r²SCAN run on ZnInGeAs₃ (space group No. 122), spin-paired calculation finished: average volume per atom = 24.4 A^3/atom
r²SCAN run on (202̄5) Mn₁₂Ge₅ surface (space group No. 155) finished: surface energy = 1.35 J/m^2
r²SCAN run on La₃Mg₄Si₄ (space group No. 71) finished: theoretical density = 4.16 g cm⁻³, formation energy with respect to competing phases = 57 meV/atom, cohesive energy E_c = 3.91 eV per atom, density of states at the Fermi level = 0.41 per eV per atom
r²SCAN run on Fe5Co4Ge (space group R-3m) finished: mean imaginary relative permittivity ε″ due to interband transitions in the 800–2500 nm range = 34.1, ⟨σ_abs⟩/V over the 700–1350 nm band for a small sphere in H₂O = 5.1 μm² per μm³, ⟨σ_abs⟩/V over the 400–700 nm band for a small sphere in H₂O = 13.1 μm² per μm³
r2SCAN+U run on Ba₃FeNb₂O₉ (space group No. 12) finished: average volume per atom = 13.9 A^3/atom
AMSET without the carriers' screening of phonons (r2SCAN's bands fitted to HSE06's, with spin-orbit coupling) run on AgZnGaSe₃ (space group No. 8) finished: ratio of POP to total scattering rate for electrons in the pristine crystal at T = 600 K = 95 %, AMSET peak σS² along the most favourable axis divided by σS² along the least favourable axis at equal n-type doping and 600 K = 1.4, maximum n-type power factor along the best axis at 600 K (AMSET) = 6.2 μW/(cm K²), AMSET n-type conductivity at 600 K for n = 10¹⁹ cm⁻³ = 232 S/cm, electron mobility at n = 10¹⁹ cm⁻³ and 600 K (AMSET) = 145 cm²/(V s)
r²SCAN run on CaAl9TiO15(BO3) (space group P63/m) finished: theoretical density = 3.85 g cm⁻³, formation energy with respect to competing phases = 10 meV/atom, cohesive energy E_c = 6.48 eV per atom
an independent-particle absorption spectrum (r2SCAN+rVV10, shifted to HSE06's gap) run on CdZnTe₂ (space group No. 122) finished: maximum theoretical power conversion efficiency (PCE) of a solar absorber layer 30 nm thick = 6.27 %, calculated energy of the absorption threshold above the fundamental gap = 0.05 eV, Δn(589 nm) = 0.030, real part of the complex refractive index at 589 nm = 3.07